Calculated properties

monoclinic B5N2SbPAs (No. 8) was studied in r²SCAN, where its formation energy equals 0.06 eV per atom.
SnZrSe4 (I-4) was studied in PBEsol, where its mean electron effective mass equals 0.69 electron masses.